When the reaction O-H* + Mo(MeCp)(CO)2(NO) → O-Mo(CO)2(NO)* + MeCpH (Mo(MeCp)(CO)2(NO) = dicarbonyl(methylcyclopentadienyl)(nitrosyl)molybdenum) at a full inhibitor layer of (dimethylamino)trimethylsilane (bound by SiMe3(NMe2) + H* → SiC3H9* + C2H7N; 2.8 per nm²) on amorphous SiO2 with 4.1 OH per nm² (1.45 nm² cell) is calculated with optB88-vdW//r2SCAN+rVV10 (remark: not checked against measurements; a higher saddle may lie on the way; a structure isn't fully relaxed; from a constrained structure, not a true saddle; one patch of a glass that a learned potential made; the slab has a lower form), the energy of the transition state with respect to the separated reactants is 2.82 eV, the Ea from the adsorbed state is 3.59 eV and the inhibitor-induced shift in transition-state energy (inhibited minus uninhibited surface, each at its best site) is 2.40 eV.